Calculations on TiCuAgF₈ (space group P3m1) with BLYP yield a net moment of 0.1 μB/atom.
Calculations on the (010) surface of La2NiTiO6 (space group P21/c) (8.3 Å film) with hybrid DFT (HSE06) yield a net moment of 0.2 μB/atom.